Calculated properties

| Formula | Space group | Functional | Remark | Result |
|---|---|---|---|---|
| F₆Mg₂Ni | P4₂/mnm, tetragonal | PBE+U | - | magnetic moment 0.22 μB/atom |
| CTaV | P-3m1, trigonal | RPBE | doubtful: it includes the strain energy of another functional's geometry | heat of formation -0.53 eV/atom |